Computed values

intermetallic Ca3Au2Sn (P4/mmm, tetragonal)
functional: r2SCAN
incompressibility: 52 GPa

intermetallic PdCu4Al5 (P4/mmm, tetragonal)
functional: r2SCAN
V/N: 13.2 Å^3/atom

intermetallic La3MgCu2 (P4/mmm, tetragonal)
functional: r2SCAN
La 5d electron count per atom (filled states): 2.5
normalized first moment of the occupied La 5d projected density of states about EF: -1.65 eV
La 4f electron count per atom (filled states): 0.2
normalized first moment of the occupied La 4f projected density of states about EF: -1.24 eV
Cu 3d electron count per atom (filled states): 9.7
normalized first moment of the occupied Cu 3d projected density of states about EF: -3.06 eV

PuCs2I2Cl2 (I4/mmm, tetragonal)
functional: r2SCAN+rVV10
Js: 0.24 T
spin polarisation at the Fermi level: 100 %